hybrid DFT (HSE06) predicts that C on O's site near the interface of amorphous SiO2 on amorphous InGaZnO4 (model 2) (1.7 Å into the amorphous SiO2 from interface 1) (remark: one site in one model; a metastable level; includes a wider rearrangement of the stack; an unsure charge correction; this method missed its lab check) has an ε(+4/+3) − E_VBM, a-InGaZnO4 of 1.99 eV and an ε(+3/+2) − E_VBM, a-InGaZnO4 of 2.09 eV.
hybrid DFT (HSE06) predicts that Sn on Ga's site with added H near the interface of amorphous Al2O3 on amorphous InGaZnO4 (2.5 Å into the amorphous InGaZnO4 from interface 2) (remark: one site in one model; a metastable level; the glass itself may hold the carrier; includes a wider rearrangement of the stack; this method missed its lab check) has an ε(+1/0) − E_VBM, a-InGaZnO4 of 1.78 eV.
TASK predicts that zinc on the hafnium site near the interface of a-HfO2 on a-InGaZnO4 (2.6 Å into the amorphous HfO2 from interface 2, at a site bonded to 6 O) (remark: one site in one model; a metastable level in HSE06; the glass itself may hold the carrier; includes a wider rearrangement of the stack; the same calculation in HSE06 missed its lab check) has an ε(0/-1) − E_VBM, a-InGaZnO4 of 0.74 eV.